DFT results

orthorhombic Sc2Ir3Ga (131) (Cmmm, #65) | r2SCAN | electron work function 4.34 eV
MnZrN2 (Pnma) | HSE06 | magnetic moment per atom 0.00 μ_B/atom
tetragonal Fe2CoPt (P4/mmm, #123) | r2SCAN | shear modulus of elasticity 85 GPa | tensile modulus 224 GPa
HfFe2Si2 (I4/mmm) | r2SCAN | bulk elastic modulus 166 GPa
orthorhombic HfNiAl (Pnma, #62) | r2SCAN | calculated Eg 0.00 eV
rhombohedral Na2H3IO6 (R3, #146) | r²SCAN+rVV10 | calculated Eg 3.39 eV
monoclinic Mn3FeTa2N6 (P21, #4) | HSE06 | calculated Eg 2.06 eV
CsRbSc2O4 (P-6m2) | r²SCAN+rVV10 | calculated Eg 3.20 eV
orthorhombic BaRh8Ga6Bi2 (Immm, #71) | r2SCAN | degree of elongation of the equilibrium particle shape 1 | flatness of the Wulff polyhedron 3.8 | dominant facet family's share of the equilibrium crystal shape (ECS) area 65 % | average surface energy of the equilibrium crystal shape 0.62 J/m² | energy of formation for a particle 5 nanometres in size -0.548 eV atom⁻¹ | sphericity Ψ of the equilibrium particle shape 0.69
tetragonal Be5Al6Si5As16 (P-4, #81) | HSE06 | calculated minimum direct band gap 1.29 eV | calculated fundamental gap including spin–orbit effects 1.20 eV | density ρ 3.93 g/cm3 | formation energy with respect to competing phases 36 meV atom⁻¹
V2Mo2O11 (P21/m) | r²SCAN+rVV10 | magnetic moment per atom 0.00 μ_B/atom
cubic PdAuIn2 (Fm-3m, #225) | r2SCAN | density ρ 11.86 g/cm3 | formation energy with respect to competing phases 107 meV atom⁻¹ | crystal binding energy relative to isolated atoms 3.40 eV atom⁻¹ | density of states at the Fermi level 0.23 per eV per atom
monoclinic Mg3HgO2F4 (C2/m, #12) | r²SCAN+U, scaled to measurement | photoluminescence (PL) emission energy of divalent manganese from r2SCAN with a Hubbard U correction 1.67 eV
tetragonal Sc7GaN7 (001) (P4/mmm, #123) | r2SCAN | surface energy per unit area 0.36 J/m²
α-Cr2O3 | HSE06 | magnetic moment per atom 0.00 μ_B/atom
cubic Ca3Co2Ge3O12 (Ia-3d, #230) | r²SCAN+U | formation energy per atom -2.27 eV atom⁻¹
rhombohedral Ga2GeAs2 (R3m, #160) | r2SCAN | bulk elastic modulus 71 GPa
cubic In4SnS4 (Pa-3, #205) | HSEsol | cell volume per atom 26.3 Å^3/atom
rhombohedral BeSO4 (R-3, #148) | r²SCAN+rVV10 | bulk elastic modulus 30 GPa
monoclinic Hf5Ti2N8 (C2/m, #12) | r2SCAN | calculated Eg 0.00 eV
MoSiN3H (R3m) | r²SCAN+D4 | bulk elastic modulus 125 GPa
cubic Mn3AlC (100) (Pm-3m, #221) | RPBE | ΔE_ads(OH) at the RPBE level -0.65 eV
triclinic Rb3MnRh2Hf4O14 (P-1, #2) | r2SCAN (remark: the magnetic order is undecided) | largest site-resolved magnetic moment 3.26 μB | magnetisation μ0M 0.12 T | ferromagnetic stabilization energy relative to the lowest competing magnetic order 0.0 meV per magnetic atom
tetragonal ScTiW2 (001) (P4/nmm, #129) | r2SCAN | surface energy per unit area 1.05 J/m²